compound & symmetry & system & functional & remark & energy relative to the zinc blende structure [meV/atom] \\
\hline
wurtzite magnesium telluride & - & - & MACE-MPA-0 (machine-learned potential) & - & -3.75 \\
WZ indium(III) phosphide & - & - & r²SCAN & - & 5.37 \\
hexagonal BP (boron phosphide) & P-6m2 & - & SevenNet-l3i5 (machine-learned potential) & doubtful: it relaxed to a cell whose proportions differ from the given one's by over 8% & 1447 \\
tetragonal ZnSe (zinc(II) selenide) & P4/nmm & - & PET-OMat-S (machine-learned potential) & doubtful: it includes the strain energy of another functional's geometry & 172.4 \\
NaCl-type cadmium(II) sulfide & - & initial space group Pmmn & PBE+D3(BJ) & - & 48.07 \\
rock-salt aluminum arsenide & - & - & GGA-PBE & doubtful: it includes the strain energy of another functional's geometry & 275.8 \\
rock-salt SiC & Fm-3m & - & GFN1-xTB (tight binding) & - & 842.2 \\
AlSb & Pa-3 & - & TPSS & - & 96.48 \\